Computed values

- a shorted capacitor of wurtzite Al0.67Sc0.33N (0001) between Al(111) electrodes, 16 cation planes thick, ordered alloy with zigzag chains of the rarer cation, fcc Al strained to fit the film, abrupt single-domain model: r2SCAN+rVV10 (remark: the same calculation in HSE06 missed its lab check; an electrode reconstructed) n-type SBH (polarization away from the interface) 0.91 eV, Φn (P pointing toward the interface) 1.11 eV, hole barrier height for polarization directed away from the interface 2.41 eV, hole Schottky barrier height with polarization pointing toward the interface 2.20 eV
- ferroelectric o-phase (Pca21) Hf₀.₅Zr₀.₅O₂ (001) layer between two grounded Mo (110) contacts, 8 cation planes thick, ordered alloy, bcc Mo strained to fit the film, abrupt single-domain model, polarization counted from cubic fluorite, with 1/6 O added for each outermost cation at its top interface, polarized toward the top interface: RPBE on r2SCAN+rVV10 geometries (remark: the same calculation in HSE06 missed its lab check) n-type SBH (polarization away from the interface) 1.47 eV, Φn (P pointing toward the interface) 1.37 eV, hole barrier height for polarization directed away from the interface 2.69 eV, hole Schottky barrier height with polarization pointing toward the interface 2.79 eV
- a shorted capacitor of tetragonal (P4mm) PbTiO3 (001) between Pd(001) electrodes, 17 cation planes thick, ending in PbO, fcc Pd strained to fit the film, abrupt single-domain model: spin-polarized r2SCAN+rVV10 on geometries relaxed without spin (remark: the same calculation in HSE06 missed its lab check) n-type SBH (polarization away from the interface) 1.46 eV, Φn (P pointing toward the interface) 0.67 eV, hole barrier height for polarization directed away from the interface 0.56 eV, hole Schottky barrier height with polarization pointing toward the interface 1.35 eV
- shorted capacitor of polar (Pca21) Hf0.5Zr0.5O2 (001) on W(110) and under Mo(110), 8 cation planes thick, ordered alloy, bcc W and bcc Mo strained to fit the film, abrupt single-domain model, polarization counted from cubic fluorite, polarized toward the top interface: HSE06 band edges on the r2SCAN+rVV10 line-up (remark: this method missed its lab check) n-type SBH (polarization away from the interface) 1.98 eV, Φn (P pointing toward the interface) 1.85 eV, hole barrier height for polarization directed away from the interface 3.79 eV, hole Schottky barrier height with polarization pointing toward the interface 3.92 eV
- ferroelectric o-phase (Pca21) Hf₀.₅Zr₀.₅O₂ (001) layer between two grounded W-terminated WN (0001) contacts, 8 cation planes thick, ordered alloy, NiAs-type WN strained to fit the film, abrupt single-domain model, polarization counted from cubic fluorite: r2SCAN+rVV10 (remark: the same calculation in HSE06 missed its lab check; the electrode is strained by up to 7.2%) n-type SBH (polarization away from the interface) 2.14 eV, Φn (P pointing toward the interface) 2.09 eV, hole barrier height for polarization directed away from the interface 2.48 eV, hole Schottky barrier height with polarization pointing toward the interface 2.53 eV
- short-circuited Al(110)/wurtzite AlN(0001)/Al(110) capacitor, 8 cation planes thick, fcc Al strained to fit the film, abrupt single-domain model: r2SCAN+rVV10 (remark: the same calculation in HSE06 missed its lab check) n-type SBH (polarization away from the interface) 2.43 eV, Φn (P pointing toward the interface) 2.47 eV, hole barrier height for polarization directed away from the interface 2.49 eV, hole Schottky barrier height with polarization pointing toward the interface 2.45 eV
- RuAl(001)/BaTiO₃(001)/RuAl(001) capacitor (P4mm film, Ru-terminated electrodes) under short-circuit boundary conditions, 17 cation planes thick, ending in TiO2, CsCl-type RuAl strained to fit the film, abrupt single-domain model: PBEsol on r2SCAN+rVV10 geometries (remark: the same calculation in HSE06 missed its lab check; the electrode is strained by up to 5.9%; carriers spilled into the film in r2SCAN+rVV10, so barriers and fields reflect a pinned band edge, not the interface) n-type SBH (polarization away from the interface) 0.45 eV, Φn (P pointing toward the interface) -0.17 eV, hole barrier height for polarization directed away from the interface 1.36 eV, hole Schottky barrier height with polarization pointing toward the interface 1.98 eV
- ferroelectric o-phase (Pca21) Hf₀.₅Zr₀.₅O₂ (111) layer between two grounded Ru (0001) contacts, 6 cation planes thick, ordered alloy, hcp Ru strained to fit the film, abrupt single-domain model, polarization counted from cubic fluorite, with 1 O removed for each outermost cation at its top interface, polarized away from the top interface: r2SCAN+rVV10 (remark: the same calculation in HSE06 missed its lab check) n-type SBH (polarization away from the interface) 1.56 eV, Φn (P pointing toward the interface) 1.98 eV, hole barrier height for polarization directed away from the interface 3.03 eV, hole Schottky barrier height with polarization pointing toward the interface 2.61 eV
- short-circuited NbN(111)/AlN(0001)/NbN(111) capacitor with a wurtzite film and N-terminated electrodes, 8 cation planes thick, rock-salt NbN strained to fit the film, abrupt single-domain model: PBEsol in Quantum ESPRESSO on r2SCAN+rVV10 geometries (remark: the same calculation in HSE06 missed its lab check; an electrode reconstructed) n-type SBH (polarization away from the interface) 3.63 eV, Φn (P pointing toward the interface) 2.79 eV, hole barrier height for polarization directed away from the interface 0.54 eV, hole Schottky barrier height with polarization pointing toward the interface 1.38 eV
- short-circuited Pd(001)/BaTiO₃(001)/Pd(001) capacitor with a tetragonal P4mm film, 17 cation planes thick, ending in TiO2, fcc Pd strained to fit the film, abrupt single-domain model: TASK on r2SCAN+rVV10 geometries (remark: the same calculation in HSE06 missed its lab check; carriers spilled into the film in r2SCAN+rVV10, so barriers and fields reflect a pinned band edge, not the interface) n-type SBH (polarization away from the interface) 0.53 eV, Φn (P pointing toward the interface) -0.25 eV, hole barrier height for polarization directed away from the interface 2.07 eV, hole Schottky barrier height with polarization pointing toward the interface 2.86 eV
- a shorted capacitor of wurtzite AlN (0001) between O-ended IrO2(101) electrodes, 8 cation planes thick, rutile IrO2 strained to fit the film, single domain: LDA on r2SCAN+rVV10 geometries (remark: the same calculation in HSE06 missed its lab check; an electrode reconstructed; an interface reacted) n-type SBH (polarization away from the interface) 2.95 eV, Φn (P pointing toward the interface) 2.62 eV, hole barrier height for polarization directed away from the interface 1.35 eV, hole Schottky barrier height with polarization pointing toward the interface 1.68 eV
- a shorted capacitor of tetragonal (P4mm) BaTiO3 (001) between V(001) electrodes, 16 cation planes thick, ending in TiO2 below and BaO above, bcc V strained to fit the film, abrupt single-domain model, polarized away from the top interface, reached by spontaneous reversal from the opposite polarity: PBEsol with a finer k-mesh on r2SCAN+rVV10 geometries (remark: the same calculation in HSE06 missed its lab check; the electrode is strained by up to 5.9%; carriers spilled into the film in r2SCAN+rVV10, so barriers and fields reflect a pinned band edge, not the interface) n-type SBH (polarization away from the interface) -0.44 eV, Φn (P pointing toward the interface) 0.02 eV, hole barrier height for polarization directed away from the interface 2.27 eV, hole Schottky barrier height with polarization pointing toward the interface 1.81 eV
- short-circuited Pd(001)/KNbO₃(001)/Pd(001) capacitor with a tetragonal P4mm film, 16 cation planes thick, ending in NbO2 below and KO above, fcc Pd strained to fit the film, abrupt single-domain model, polarized toward the top interface: PBEsol with a finer k-mesh on r2SCAN+rVV10 geometries (remark: the same calculation in HSE06 missed its lab check; carriers spilled into the film in r2SCAN+rVV10, so barriers and fields reflect a pinned band edge, not the interface) n-type SBH (polarization away from the interface) -0.12 eV, Φn (P pointing toward the interface) 0.31 eV, hole barrier height for polarization directed away from the interface 1.67 eV, hole Schottky barrier height with polarization pointing toward the interface 1.24 eV
- tetragonal (P4mm) PbTiO₃(001) sandwiched between RuO₂-terminated SrRuO₃(001) electrodes under short-circuit conditions, 25 cation planes thick, ending in PbO, cubic perovskite SrRuO3 strained to fit the film, abrupt single-domain model: spin-polarized r2SCAN+rVV10 on geometries relaxed without spin (remark: the same calculation in HSE06 missed its lab check; carriers spilled into the film in r2SCAN+rVV10, so barriers and fields reflect a pinned band edge, not the interface) n-type SBH (polarization away from the interface) 1.31 eV, Φn (P pointing toward the interface) -0.09 eV, hole barrier height for polarization directed away from the interface 0.70 eV, hole Schottky barrier height with polarization pointing toward the interface 2.09 eV
- tetragonal (P4mm) BaTiO₃(001) sandwiched between SrO-terminated SrRuO₃(001) electrodes under short-circuit conditions, 17 cation planes thick, ending in TiO2, cubic perovskite SrRuO3 strained to fit the film, abrupt single-domain model, with Al in place of all the outermost cations at its top interface, polarized toward the top interface, reached by spontaneous reversal from the opposite polarity: HSE06 band edges on the r2SCAN+rVV10 line-up (remark: this method missed its lab check; sensitive to spin) n-type SBH (polarization away from the interface) 1.74 eV, Φn (P pointing toward the interface) 1.74 eV, hole barrier height for polarization directed away from the interface 1.59 eV, hole Schottky barrier height with polarization pointing toward the interface 1.59 eV
- ferroelectric o-phase (Pca21) ZrO₂ (111) layer between two grounded Mo-terminated MoN (0001) contacts, 6 cation planes thick, NiAs-type MoN strained to fit the film, abrupt single-domain model, polarization counted from cubic fluorite: r2SCAN+rVV10 (remark: the same calculation in HSE06 missed its lab check; the film became distorted at an interface) n-type SBH (polarization away from the interface) 1.26 eV, Φn (P pointing toward the interface) 1.05 eV, hole barrier height for polarization directed away from the interface 3.13 eV, hole Schottky barrier height with polarization pointing toward the interface 3.34 eV
- a shorted capacitor of wurtzite AlN (0001) between N-ended VN(111) electrodes, 8 cation planes thick, rock-salt VN strained to fit the film, abrupt single-domain model: HSE06 band edges on the r2SCAN+rVV10 line-up (remark: this method missed its lab check; the electrode is strained by up to 5.6%; an electrode reconstructed) n-type SBH (polarization away from the interface) 3.67 eV, Φn (P pointing toward the interface) 4.20 eV, hole barrier height for polarization directed away from the interface 2.02 eV, hole Schottky barrier height with polarization pointing toward the interface 1.49 eV
- a shorted capacitor of wurtzite AlN (0001) between Ru(0001) electrodes, 8 cation planes thick, hcp Ru strained to fit the film, abrupt single-domain model: self-consistent HSE06 on r2SCAN+rVV10 geometries (remark: the same calculation in HSE06 missed its lab check; sensitive to the k-mesh; a hybrid is unreliable in the metal) n-type SBH (polarization away from the interface) 3.42 eV, Φn (P pointing toward the interface) 3.46 eV, hole barrier height for polarization directed away from the interface 2.26 eV, hole Schottky barrier height with polarization pointing toward the interface 2.22 eV
- RuAl(001)/PbTiO₃(001)/RuAl(001) capacitor (P4mm film, Ru-terminated electrodes) under short-circuit boundary conditions, 17 cation planes thick, ending in TiO2, CsCl-type RuAl strained to fit the film, abrupt single-domain model: r2SCAN+rVV10 (remark: the same calculation in HSE06 missed its lab check; the electrode is strained by up to 8.0%; carriers spilled into the film in r2SCAN+rVV10, so barriers and fields reflect a pinned band edge, not the interface) n-type SBH (polarization away from the interface) 0.66 eV, Φn (P pointing toward the interface) -0.30 eV, hole barrier height for polarization directed away from the interface 1.35 eV, hole Schottky barrier height with polarization pointing toward the interface 2.30 eV
- short-circuited metal-insulator-metal stack of hexagonal wurtzite AlN(0001) with LaO-terminated LaNiO₃(001) on both sides, 8 cation planes thick, cubic perovskite LaNiO3 strained to fit the film, abrupt single-domain model: PBEsol with a finer k-mesh on r2SCAN+rVV10 geometries (remark: the same calculation in HSE06 missed its lab check; an electrode reconstructed; a band edge is near the Fermi level in r2SCAN+rVV10, so carriers may spill into the film) n-type SBH (polarization away from the interface) 4.02 eV, Φn (P pointing toward the interface) 0.04 eV, hole barrier height for polarization directed away from the interface 0.04 eV, hole Schottky barrier height with polarization pointing toward the interface 4.02 eV
- ferroelectric o-phase (Pca21) ZrO₂ (001) layer between two grounded V-terminated VN (111) contacts, 8 cation planes thick, rock-salt VN strained to fit the film, abrupt single-domain model, polarization counted from cubic fluorite: PBEsol on r2SCAN+rVV10 geometries (remark: the same calculation in HSE06 missed its lab check; the electrode is strained by up to 5.0%) n-type SBH (polarization away from the interface) 0.99 eV, Φn (P pointing toward the interface) 1.18 eV, hole barrier height for polarization directed away from the interface 2.87 eV, hole Schottky barrier height with polarization pointing toward the interface 2.67 eV
- short-circuited TiN(111)/Zn₀.₆₇Mg₀.₃₃O(0001)/TiN(111) capacitor with a wurtzite film and Ti-terminated electrodes, 8 cation planes thick, ordered alloy with zigzag chains of the rarer cation, rock-salt TiN strained to fit the film, single domain: r2SCAN+rVV10 (remark: the same calculation in HSE06 missed its lab check; the electrode is strained by up to 6.1%; an interface reacted; carriers spilled into the film in r2SCAN+rVV10, so barriers and fields reflect a pinned band edge, not the interface) n-type SBH (polarization away from the interface) -1.21 eV, Φn (P pointing toward the interface) 0.40 eV, hole barrier height for polarization directed away from the interface 3.33 eV, hole Schottky barrier height with polarization pointing toward the interface 1.72 eV
- a shorted capacitor of wurtzite Al0.67Sc0.33N (0001) between Ti-ended TiN(111) electrodes, 10 cation planes thick, ordered alloy with zigzag chains of the rarer cation, rock-salt TiN strained to fit the film, abrupt single-domain model: PBEsol with a finer k-mesh on r2SCAN+rVV10 geometries (remark: the same calculation in HSE06 missed its lab check; the electrode is strained by up to 5.6%) n-type SBH (polarization away from the interface) 0.51 eV, Φn (P pointing toward the interface) 1.51 eV, hole barrier height for polarization directed away from the interface 2.38 eV, hole Schottky barrier height with polarization pointing toward the interface 1.39 eV
- short-circuited Cr(110)/wurtzite AlN(0001)/Cr(110) capacitor, 8 cation planes thick, bcc Cr strained to fit the film, abrupt single-domain model: PBEsol with a finer k-mesh on r2SCAN+rVV10 geometries (remark: the same calculation in HSE06 missed its lab check) n-type SBH (polarization away from the interface) 1.72 eV, Φn (P pointing toward the interface) 2.48 eV, hole barrier height for polarization directed away from the interface 2.52 eV, hole Schottky barrier height with polarization pointing toward the interface 1.76 eV
- ferroelectric o-phase (Pca21) Hf₀.₅Zr₀.₅O₂ (001) layer between two grounded Ti-terminated TiN (111) contacts, 8 cation planes thick, ordered alloy, rock-salt TiN strained to fit the film, abrupt single-domain model, polarization counted from cubic fluorite, with 1 O added for each outermost cation at its top interface, polarized toward the top interface: PBEsol with a finer k-mesh on r2SCAN+rVV10 geometries (remark: the same calculation in HSE06 missed its lab check; a band edge is near the Fermi level in r2SCAN+rVV10, so carriers may spill into the film) n-type SBH (polarization away from the interface) 0.74 eV, Φn (P pointing toward the interface) 0.26 eV, hole barrier height for polarization directed away from the interface 3.31 eV, hole Schottky barrier height with polarization pointing toward the interface 3.78 eV
- a shorted capacitor of polar (Pca21) Hf0.5Zr0.5O2 (001) between RuAl(110) electrodes, 6 cation planes thick, ordered alloy, CsCl-type RuAl strained to fit the film, abrupt single-domain model, polarization counted from cubic fluorite: LDA on r2SCAN+rVV10 geometries (remark: the same calculation in HSE06 missed its lab check; the film is so thin that its interfaces distort its middle) n-type SBH (polarization away from the interface) 1.32 eV, Φn (P pointing toward the interface) 1.23 eV, hole barrier height for polarization directed away from the interface 2.66 eV, hole Schottky barrier height with polarization pointing toward the interface 2.76 eV
- a shorted capacitor of wurtzite Al0.67Sc0.33N (0001) between Mo(110) electrodes, 8 cation planes thick, ordered alloy with zigzag chains of the rarer cation, bcc Mo strained to fit the film, abrupt single-domain model, with 2/3 N added for each outermost cation at its top interface, polarized away from the top interface: TASK on r2SCAN+rVV10 geometries (remark: the same calculation in HSE06 missed its lab check; an electrode reconstructed) n-type SBH (polarization away from the interface) 2.22 eV, Φn (P pointing toward the interface) 1.73 eV, hole barrier height for polarization directed away from the interface 1.64 eV, hole Schottky barrier height with polarization pointing toward the interface 2.13 eV
- a shorted capacitor of polar (Pca21) HfO2 (111) between N-ended WN(0001) electrodes, 6 cation planes thick, NiAs-type WN strained to fit the film, abrupt single-domain model, polarization counted from cubic fluorite: PBEsol on r2SCAN+rVV10 geometries (remark: the same calculation in HSE06 missed its lab check; the electrode is strained by up to 5.0%; an electrode reconstructed) n-type SBH (polarization away from the interface) 1.75 eV, Φn (P pointing toward the interface) 2.56 eV, hole barrier height for polarization directed away from the interface 2.61 eV, hole Schottky barrier height with polarization pointing toward the interface 1.79 eV
- w-AlN(0001) parallel-plate capacitor (RuAl(110) plates, shorted, V = 0), 8 cation planes thick, CsCl-type RuAl strained to fit the film, abrupt single-domain model: PBEsol on r2SCAN+rVV10 geometries (remark: the same calculation in HSE06 missed its lab check; the electrode is strained by up to 6.2%; an electrode reconstructed) n-type SBH (polarization away from the interface) 2.20 eV, Φn (P pointing toward the interface) 2.50 eV, hole barrier height for polarization directed away from the interface 2.03 eV, hole Schottky barrier height with polarization pointing toward the interface 1.73 eV
- short-circuited W(110)/wurtzite AlN(0001)/W(110) capacitor, 12 cation planes thick, bcc W strained to fit the film, abrupt single-domain model: RPBE on r2SCAN+rVV10 geometries (remark: the same calculation in HSE06 missed its lab check) n-type SBH (polarization away from the interface) 1.73 eV, Φn (P pointing toward the interface) 2.58 eV, hole barrier height for polarization directed away from the interface 2.62 eV, hole Schottky barrier height with polarization pointing toward the interface 1.78 eV
- ferroelectric o-phase (Pca21) HfO₂ (001) layer between two grounded Ir (111) contacts, 8 cation planes thick, fcc Ir strained to fit the film, abrupt single-domain model, polarization counted from cubic fluorite: TASK on r2SCAN+rVV10 geometries (remark: the same calculation in HSE06 missed its lab check; the electrode is strained by up to 6.4%) n-type SBH (polarization away from the interface) 3.43 eV, Φn (P pointing toward the interface) 3.52 eV, hole barrier height for polarization directed away from the interface 2.40 eV, hole Schottky barrier height with polarization pointing toward the interface 2.31 eV
- BaTiO₃(001) thin-film capacitor (polar tetragonal P4mm phase) with TiN(001) electrodes at zero bias (short circuit), 17 cation planes thick, ending in BaO, rock-salt TiN strained to fit the film, abrupt single-domain model: RPBE on r2SCAN+rVV10 geometries (remark: the same calculation in HSE06 missed its lab check; the electrode is strained by up to 6.1%; carriers spilled into the film in r2SCAN+rVV10, so barriers and fields reflect a pinned band edge, not the interface) n-type SBH (polarization away from the interface) -0.47 eV, Φn (P pointing toward the interface) -0.01 eV, hole barrier height for polarization directed away from the interface 2.39 eV, hole Schottky barrier height with polarization pointing toward the interface 1.92 eV